Computed values

Formula  Space group  Functional  ΔH<sub>mix</sub> relative to MgCdSTe (P3m1) and HgCdSTe (P3m1) [meV per atom]
Mg2HgCd3S3Te3  P31m  r2SCANh  -0.196